Calculated properties

When InAl3GaPAs4 [Cm, #8] is calculated with HSE06 hybrid DFT, the theoretical band gap is 2.02 eV. When Rb4Pd2AsP3 [Pm, #6] is calculated with MACE-MPA-0 (machine-learned potential), the incompressibility is 25 GPa. When VMnGa [I4mm, #107] (using the VMnAl cell parameters) is calculated with DFT (PBEsol), the mean density of states in a window of roughly ±0.2 eV centred on EF is 1.058 states/eV per atom and the mean Fermi speed is 2.056 10⁵ m/s. When YSc4AlN6 [P-3m1] is calculated with DFT (PBEsol) (remark: without LO-TO splitting), the top zone-centre optical mode is 660 cm^-1. When La2Ni8SiGe [Immm, #71] is calculated with PET-OMat-S (machine-learned potential), the V/N is 14.6 Å³ per atom. When NiAs-type IrSn ((11-20) biaxial strain, ε = +1.5%) is calculated with SOGGA, the lowest zone-center optical phonon frequency (negative if imaginary) is 106.1 cm^-1. We ran r2SCAN meta-GGA on InGa3P4 [Amm2, #38] and found that its maximum phonon frequency at Γ (simulation cell) is 390.6 cm^-1 and its mixing enthalpy with respect to P42/mnm GaP and P42/mnm InP is 24.58 meV atom⁻¹. When Mg2HfZrRh4 [P4/mmm, #123] is calculated with r2SCAN meta-GGA, the cell parameter a is 4.490 Å, the cell parameter along the c axis is 6.343 Å, the crystallographic density Dx is 9.480 g/cm³ and the avg. NN distance rNN is 2.745 Å. We ran DFT (PBEsol) on V3Mo3Sn2 [R32, #155] (remark: without LO-TO splitting) and found that its top zone-centre optical mode is 266 cm^-1. When Ba2Y2Ag2SeS5 [Cm, #8] (using the Ba2La2Ag2SeS5 cell parameters) is calculated with TM, the theoretical band gap is 1.26 eV. When NaLiGa2Te4 [I-4] is calculated with DFT (PBEsol) (remark: doubtful), the effective mass of electrons is 0.22 m_0. When PtSBr2 [P21/m] (+2% biaxial strain in the (100) plane) is calculated with rVV10, the theoretical band gap is 1.02 eV. When NbNi6Sn [P4/mmm, #123] is calculated with r2SCAN meta-GGA, the crystallographic density Dx is 9.509 g/cm³, the avg. NN distance rNN is 2.558 Å, the cell parameter a is 3.670 Å, the cell parameter along the c axis is 7.311 Å and the Nb-site bond length averaged over the 12 nearest neighbours is 2.562 Å. We ran HISS on SnGe3Si6 [I-4m2, #119] and found that its theoretical smallest valence-to-conduction band gap at the same k-point is 1.056 eV. We ran r2SCAN-L on CdCoNiPb [F-43m] and found that its net magnetic moment μ is 0.38 Bohr magnetons per atom. When Zn5STe4 [I-4m2, #119] is calculated with vdW-DF-cx, the directionally averaged hole effective mass (harmonic mean) is 0.218 m_0. We ran PET-OMat-S (machine-learned potential) on SrZrRhAl [F-43m, #216] and found that its E_form is -0.08 eV atom⁻¹. When BaMgPdCd [Cm, #8] is calculated with HSE12s, the V/N is 29.0 Å³ per atom. When Y2Pt2In [Immm, #71] is calculated with r2SCAN meta-GGA, the lowest zone-center optical phonon frequency (negative if imaginary) is 70.79 cm^-1. We ran MACE-MPA-0 (machine-learned potential) on PbCd3S4 [Cm, #8] (under biaxial strain of +3% in the (100) plane, other dimensions fixed) and found that its strain energy is 11.93 meV atom⁻¹ and its mean in-plane stress σ∥ (positive = tensile) is 2.190 GPa. We ran DFT-LDA on Zn6S2Te3Se [Cm] (remark: doubtful: it includes the strain energy of another functional's geometry) and found that its E_form is -0.57 eV atom⁻¹. We ran SevenNet-l3i5+D3(BJ) (machine-learned potential) on BiRhI6 [C2, #5] (-1.5% [100] uniaxial strain) and found that its lowest zone-center optical phonon frequency (negative if imaginary) is 29.95 cm^-1. We ran r2SCAN meta-GGA on K3PbSe3 [C2/m, #12] and found that its mean separation ⟨d⟩ between lead and its 4 closest neighbors is 2.689 Å. When Cd5SSeTe3 [R3m, #160] (+1.6% [0001] uniaxial strain) is calculated with Stillinger-Weber (force field), the lowest zone-center optical phonon frequency (negative if imaginary) is 33.14 cm^-1.